PBE0 predicts that Cu2AlGaO4 (P312) (remark: doubtful: it includes the strain energy of another functional's geometry) has an energy relative to the P-3m1 ordering of -4.145 meV/atom.
DFT (PBEsol) predicts that hexagonal Mg2ZnO3 (P-6m2, No. 187) has an energy relative to the P-3m1 ordering of -4.082 meV/atom.
PW91 gives trigonal YInN2 (P3m1, No. 156) (remark: doubtful: it includes the strain energy of another functional's geometry) an energy relative to the P-3m1 ordering of -6.947 meV/atom.
DFT (PBE) predicts that rhombohedral ordered Sc0.5In0.5N (R-3m, No. 166) has an energy relative to the P-3m1 ordering of 19.26 meV/atom.
DFT (PBE) predicts that hexagonal ordered W0.25Mo0.75N (P-6m2, No. 187) (remark: doubtful: it includes the strain energy of another functional's geometry) has an energy relative to the P-3m1 ordering of -0.146 meV/atom.